Calculated properties

* lithium chromium fluoride Li₃CrF₆ in P2₁/c, #14: r2SCAN+U atomic volume 9.4 A^3/atom
* bismuth indium gallium oxide Bi₄In₈Ga₄O₂₁ in Cm, #8, (010) surface plane: PBEsol work function 4.15 eV
* Nd-Os compound NdOs₂ in P6₃/mmc, #194: r2SCAN bulk modulus B 203 GPa
* BaMgPdPtO₆ in P3̄1m, #162, (101̄4) surface plane: r2SCAN surface energy per unit area 1.20 J m-2
* HgHf₂Zr₃Ta₂O₁₆ in P1, #1: r2SCAN E_f -3.23 eV/atom
* ZnInPS in R3m, #160: DD-r2SCANH with spin-orbit coupling calculated band gap 1.94 eV
* mercury selenide HgSe₂ in Pa3̄, #205: r2SCAN+rVV10 magnetic moment 0.00 μ_B/atom
* tantalum vanadium nitride Ta₃V₅N₁₀ in Cmcm, #63: r2SCAN E_f -1.22 eV/atom